Simulation summary

r2SCAN+rVV10 gives perovskite BaTiO3:K,Nb with 4 K_Ba and 4 Nb_Ti per 8 formula units (one quasi-random cell, stress-free) (remark: not checked against measurements) an energy relative to 0.5 perovskite BaTiO3 + 0.5 perovskite KNbO3 of 59.8 meV per formula unit.